Simulation summary

## monoclinic ZrO2 in P21/c, Nb on Zr's site next to interstitial H, charge -1, spin 1/2, about C1 symmetry, nucleus: Zr with 7 O at 2.07 to 2.27 Å, 3.53 Å from the atom with the most spin
HSE06 results
remark: hardly checked against measurements for such a metal; the isotropic part lacks core polarization
axial ⁹¹Zr hyperfine coupling b (A∥ = a + 2b): 0.23 MHz